First-principles data

HSE06 run on low-density amorphous InGaZnO4 (5.24 g/cm³) with an O vacancy, 168-atom supercell, sample 6, EF at the CBM, referenced to ½O2 (remark: a learned potential made the glass; not checked against measurements; corrected for the glass's own relaxation) finished: formation plus migration energy for long-range diffusion, from the lowest-energy site, charge state +2 = 4.58 eV